Computed values

Boltzmann equation in r2SCAN, with Se's mass set to 127.6 predicts that Cu2SiSe3 (Cc) (temperature: 300, mass of: Se, mass: 127.6) has a four-phonon scattering fraction for heat-carrying modes at 300 K from the Boltzmann transport equation with r2SCAN and an altered atomic mass for one element of 13.2 %, a phonon mean free path at 50% cumulative lattice thermal conductivity at 300 K (BTE, r2SCAN, one element's mass changed) of 121.1 nm, a κL along a at 300 K (BTE, r2SCAN, one element's mass modified) of 3.58 W m-1 K-1, a κL along b at 300 K (r2SCAN, phonon BTE, modified mass for one element) of 3.56 W m-1 K-1 and a c-axis lattice thermal conductivity at 300 K from the Boltzmann transport equation in r2SCAN with the atomic mass of one element altered of 3.82 W m-1 K-1.
Boltzmann equation in r2SCAN, with Ge's mass set to 160 predicts that monoclinic Cu2GeS3 (temperature: 300, mass of: Ge, mass: 160.0) has a four-phonon scattering fraction for heat-carrying modes at 300 K from the Boltzmann transport equation with r2SCAN and an altered atomic mass for one element of 15.0 %, a phonon mean free path at 50% cumulative lattice thermal conductivity at 300 K (BTE, r2SCAN, one element's mass changed) of 156.8 nm, a κL along a at 300 K (BTE, r2SCAN, one element's mass modified) of 7.73 W m-1 K-1, a κL along b at 300 K (r2SCAN, phonon BTE, modified mass for one element) of 7.17 W m-1 K-1 and a c-axis lattice thermal conductivity at 300 K from the Boltzmann transport equation in r2SCAN with the atomic mass of one element altered of 7.40 W m-1 K-1.
Boltzmann equation in r2SCAN+rVV10, with Zn's mass set to 24.3 predicts that Mg2ZnTe3 (Cc) (temperature: 300, mass of: Zn, mass: 24.3) has a four-phonon scattering fraction for heat-carrying modes at 300 K from the Boltzmann transport equation with r2SCAN and an altered atomic mass for one element of 17.0 %, a phonon mean free path at 50% cumulative lattice thermal conductivity at 300 K (BTE, r2SCAN, one element's mass changed) of 153.5 nm, a κL along a at 300 K (BTE, r2SCAN, one element's mass modified) of 11.12 W m-1 K-1, a κL along b at 300 K (r2SCAN, phonon BTE, modified mass for one element) of 9.64 W m-1 K-1 and a c-axis lattice thermal conductivity at 300 K from the Boltzmann transport equation in r2SCAN with the atomic mass of one element altered of 11.08 W m-1 K-1.
Boltzmann equation in r2SCAN+rVV10, with Hg's mass set to 112.4 predicts that Mg2HgSe3 (Cc) (temperature: 300, mass of: Hg, mass: 112.4) has a four-phonon scattering fraction for heat-carrying modes at 300 K from the Boltzmann transport equation with r2SCAN and an altered atomic mass for one element of 28.3 %, a phonon mean free path at 50% cumulative lattice thermal conductivity at 300 K (BTE, r2SCAN, one element's mass changed) of 44.2 nm, a κL along a at 300 K (BTE, r2SCAN, one element's mass modified) of 1.66 W m-1 K-1, a κL along b at 300 K (r2SCAN, phonon BTE, modified mass for one element) of 1.47 W m-1 K-1 and a c-axis lattice thermal conductivity at 300 K from the Boltzmann transport equation in r2SCAN with the atomic mass of one element altered of 1.80 W m-1 K-1.
Boltzmann equation in r2SCAN, with Mg's mass set to 200.6 predicts that MgHg2Te3 (Cc) (temperature: 300, mass of: Mg, mass: 200.6) has a four-phonon scattering fraction for heat-carrying modes at 300 K from the Boltzmann transport equation with r2SCAN and an altered atomic mass for one element of 37.5 %, a phonon mean free path at 50% cumulative lattice thermal conductivity at 300 K (BTE, r2SCAN, one element's mass changed) of 27.4 nm, a κL along a at 300 K (BTE, r2SCAN, one element's mass modified) of 0.79 W m-1 K-1, a κL along b at 300 K (r2SCAN, phonon BTE, modified mass for one element) of 0.66 W m-1 K-1 and a c-axis lattice thermal conductivity at 300 K from the Boltzmann transport equation in r2SCAN with the atomic mass of one element altered of 0.78 W m-1 K-1.
Boltzmann equation in r2SCAN+rVV10, with Cd's mass set to 200.6 gives Cd3SeS2 (Fdd2) (temperature: 300, mass of: Cd, mass: 200.6) a four-phonon scattering fraction for heat-carrying modes at 300 K from the Boltzmann transport equation with r2SCAN and an altered atomic mass for one element of 34.1 %, a phonon mean free path at 50% cumulative lattice thermal conductivity at 300 K (BTE, r2SCAN, one element's mass changed) of 99.2 nm, a κL along a at 300 K (BTE, r2SCAN, one element's mass modified) of 3.81 W m-1 K-1, a κL along b at 300 K (r2SCAN, phonon BTE, modified mass for one element) of 3.62 W m-1 K-1 and a c-axis lattice thermal conductivity at 300 K from the Boltzmann transport equation in r2SCAN with the atomic mass of one element altered of 3.91 W m-1 K-1.
Boltzmann equation in r2SCAN+rVV10, with Mg's mass set to 112.4 gives MgCd2Te3 (Cc) (temperature: 300, grain: 20, mass of: Mg, mass: 112.4) a four-phonon scattering fraction for heat-carrying modes at 300 K from the Boltzmann transport equation with r2SCAN and an altered atomic mass for one element of 29.1 %, a phonon mean free path at 50% cumulative lattice thermal conductivity at 300 K (BTE, r2SCAN, one element's mass changed) of 133.2 nm, a κL along a at 300 K (BTE, r2SCAN, one element's mass modified) of 4.47 W m-1 K-1, a κL along b at 300 K (r2SCAN, phonon BTE, modified mass for one element) of 4.27 W m-1 K-1, a c-axis lattice thermal conductivity at 300 K from the Boltzmann transport equation in r2SCAN with the atomic mass of one element altered of 4.55 W m-1 K-1 and a direction-averaged κL (20 nm grains, 300 K, r²SCAN phonon BTE, one element's mass changed) of 1.24 W m-1 K-1.
Boltzmann equation in r2SCAN, with Cd's mass set to 200.6 predicts that Hg2CdS3 (Cc) (temperature: 300, mass of: Cd, mass: 200.6) has a four-phonon scattering fraction for heat-carrying modes at 300 K from the Boltzmann transport equation with r2SCAN and an altered atomic mass for one element of 42.6 %, a phonon mean free path at 50% cumulative lattice thermal conductivity at 300 K (BTE, r2SCAN, one element's mass changed) of 5.6 nm, a κL along a at 300 K (BTE, r2SCAN, one element's mass modified) of 0.67 W m-1 K-1, a κL along b at 300 K (r2SCAN, phonon BTE, modified mass for one element) of 0.64 W m-1 K-1 and a c-axis lattice thermal conductivity at 300 K from the Boltzmann transport equation in r2SCAN with the atomic mass of one element altered of 0.76 W m-1 K-1.